First-principles data

SrCdYTaO₆ (space group F4̄3m); HSE06 (remark: doubtful: two programs disagree under PBEsol); conduction-band effective mass: 0.80 m_0
C₇H₉NO₂S (space group P1), 2 GPa; HSE06+D3; conduction-band effective mass: 1.79 m_0
SO2 (space group Aea2), at 1.5 GPa; HSE06+D3; conduction-band effective mass: 2.14 m_0
RbMnSb (space group P4/nmm); SCAN; conduction-band effective mass: 0.21 m_0